DFT results

Within HSE, Ga_Si–C_i in 4H-SiC [P63mc] (4H polytype, charge 0, spin 1/2, on the quasi-cubic site of Si, about Cs symmetry, nucleus: C with 1 C at 1.28 Å, 2 Si at 1.80 to 1.97 Å and 1 Ga at 2.20 Å, part of the defect and with the most spin, mean of 2 alike) is found to have an isotropic ¹³C hyperfine coupling constant of 90.1 MHz, a ¹³C anisotropic hyperfine parameter b (A∥ = a + 2b) of 28.9 MHz, a Voronoi spin population of the atom of 0.291 electrons, a local s-channel spin population (PAW-sphere projection) of 0.017 electrons and an atomic p spin population ρ_p (PAW sphere) of 0.143 electrons. Within PBEsol on HSE06 geometries, Sn_C–V_C in diamond (C) (charge -1, spin 1/2, about C2h symmetry, nucleus: C with 3 C at 1.51 to 1.52 Å and 1 Sn at 2.09 Å, with the most spin, mean of 4 alike) (remark: not a gapped ground state in this method) is found to have an isotropic ¹³C hyperfine coupling constant of 41.8 MHz, a ¹³C anisotropic hyperfine parameter b (A∥ = a + 2b) of 16.4 MHz and a Voronoi spin population of the atom of 0.140 electrons.